Computed values

formula; symmetry; system; functional; remark; result
amorphous In-Zn mixed oxide with a molar In-to-Zn ratio of 5:1; -; O atom (bonded to 3 In at 2.07 Å), pristine, quenched model 4; r2SCAN; "such values missed their lab check; a learned potential made the glass"; "quadrupole coupling C_Q of ¹⁷O 5.84 MHz; field-gradient asymmetry η 0.61"
pristine Co(0001); -; "surface Co atom (bonded to 9 Co, and to I and Hf of the adsorbate; level with the adsorbate-free surface's top heavy atom; one of 2 alike) beside intact adsorbed HfI4, coverage = 1.19/nm2"; r2SCAN on r2SCAN+rVV10 geometries; -; "Bader charge of Co (ground state) -0.09 e; Bader charge of Co (with the core hole, counting its charge) -0.15 e; local spin moment of Co (ground state) 1.68 μB; local spin moment of Co (with the core hole) 0.38 μB"
amorphous Ga-Zn mixed oxide with a molar Ga-to-Zn ratio of 1:1; -; "Ga atom (bonded to 4 O; 3.88 Å from the defect) at an O vacancy (charge 0; the missing O was bonded to 3 Ga; nearest metals Ga at 1.6 Å, Ga at 1.7 Å, Ga at 2.4 Å, Zn at 3.0 Å and Zn at 3.4 Å)"; r2SCAN; "not checked against measurements; a learned potential made the glass; with the core hole its sign may differ"; "initial-state Ga 1s binding-energy shift (relative to its element's mean in the defect-free film) 0.36 eV; initial-state Ga 1s binding-energy shift (relative to the same atom without the defect) 0.20 eV"
180° domain wall on (010) in ferroelectric orthorhombic Pca2_1 Hf₀.₅Zr₀.₅O₂ with Y substituted for Hf at the wall; -; in-register polar layers, tetragonal pattern unchanged, c-axis alternating cation layers, biaxial strain -2% normal to the polar axis, defect charge -1, non-polar parent-cell position (0, 0, 0), 1 defect/53 Å² of wall; r2SCAN+rVV10; "not checked against measurements; uncorrected for its images' field, which can attract the wall"; size of its energy difference between the two domains 0.012 eV
clean (-111) facet of m-HfO₂; -; band of the Si-O stretch of O bonded to two Hf and Si (one mode per cell) at the reacting site after the step SiCl4 → SiCl3* + Cl*, cell area 1.3 nm²; rev-vdW-DF2; "such values missed their lab check in r2SCAN+rVV10; the product may have lower forms"; harmonic wavenumber 933 cm-1
one zinc atom on an unsupported 1T-phase PtS₂ monolayer with one sulfur vacancy on the upper side; -; adsorbed from below; r2SCAN+rVV10; -; "Bader charge of Zn 0.91 e; Hirshfeld moment of Zn 0.00 μB; net spin moment 0.0 μB; shortest Zn-S distance 2.21 Å; shortest Zn-Pt distance 2.45 Å"
Si2N2O; Cmc21; F on O's site next to P on Si's site, charge -1, spin 1/2, about C1 symmetry, nucleus: Si with 1 O at 1.64 Å and 3 N at 1.66 to 1.76 Å, 3.42 Å from the atom with the most spin, mean of 2 alike; HSE06; "this charge is never the stable one; the isotropic part lacks core polarization"; "principal ²⁹Si hyperfine value (smallest in size) -26.9 MHz; principal ²⁹Si hyperfine value (middle in size) -27.2 MHz; principal ²⁹Si hyperfine value (largest in size) -35.6 MHz"
N(ads) on bare TiC(100), atomic adsorption; -; adsorbate loading of 0.82 per nm²; RPBE; a bond of the surface opens; shortest bond from adsorbate N to surface C 1.22 Å